Q: What does DFT-PBEsol give for a 6-atom Cu cluster on α-cristobalite SiO2(101) with 2.4 OSiMe3 and 2.4 OH per nm² (lowest form found, unreacted with the surface) (remark: the same calculation in r2SCAN+rVV10 missed its lab check; may include a change of the surface itself; an atom lies within the surface; rests on an intact structure that is metastable against reacting with the surface)?
A: The energy required to break up into separate 4- and 2-atom clusters on the surface is 1.69 eV and the energy required to break up into separate 3- and 3-atom clusters on the surface is 3.10 eV.

Q: What does r2SCAN+rVV10 give for Zn 6-atom cluster supported on TiN(111) with a complete NH layer occupying the next layer of N sites (lowest-energy isomer identified, without surface reaction) (remark: this method missed its lab check; includes a change of depth between the clusters; an idealized termination)?
A: The energy required to break up into separate 4- and 2-atom clusters on the surface is 0.89 eV and the energy required to break up into separate 3- and 3-atom clusters on the surface is 1.37 eV.